{"compound": "NH4CdCl3", "space_group": "Pnma", "method": "r2SCAN+rVV10", "remark": "has imaginary modes; without LO-TO splitting", "highest zone-center phonon [cm-1]": 3429}
{"compound": "InCrF5", "space_group": "Immm", "method": "r2SCAN+U", "remark": "has imaginary modes; without LO-TO splitting", "highest zone-center phonon [cm-1]": 661}
{"compound": "tetragonal YOF", "space_group": "P4/nmm", "method": "r2SCAN", "remark": "without LO-TO splitting", "highest zone-center phonon [cm-1]": 548}
{"compound": "YAuGeS3", "space_group": "Pnma", "method": "r2SCAN", "remark": "without LO-TO splitting", "highest zone-center phonon [cm-1]": 377}
{"compound": "Cr(SO4)F", "space_group": "P-1", "method": "r2SCAN+U", "remark": "without LO-TO splitting", "highest zone-center phonon [cm-1]": 1195}
{"compound": "Ba4Sc3O10", "space_group": "I4/mmm", "method": "r2SCAN", "remark": "has imaginary modes; without LO-TO splitting", "highest zone-center phonon [cm-1]": 514}
{"compound": "CuHg2AlTe4", "space_group": "Pmn21", "method": "r2SCAN+rVV10", "remark": "without LO-TO splitting", "highest zone-center phonon [cm-1]": 313}
{"compound": "Sc2V3O8", "space_group": "P-1", "method": "PBEsol+U", "remark": "without LO-TO splitting", "highest zone-center phonon [cm-1]": 698}
{"compound": "PbHoCuSe3", "space_group": "Pnma", "method": "r2SCAN", "remark": "without LO-TO splitting", "highest zone-center phonon [cm-1]": 202}
{"compound": "Cd4Te2SeS", "space_group": "I-42m", "method": "r2SCAN+rVV10", "remark": "without LO-TO splitting", "highest zone-center phonon [cm-1]": 254}
{"compound": "Na2BaSi2O6", "space_group": "P2_1", "method": "r2SCAN", "remark": "without LO-TO splitting", "highest zone-center phonon [cm-1]": 1057}
{"compound": "SrCaMnTiO6", "space_group": "Pma2", "method": "r2SCAN+U", "remark": "has imaginary modes; without LO-TO splitting", "highest zone-center phonon [cm-1]": 861}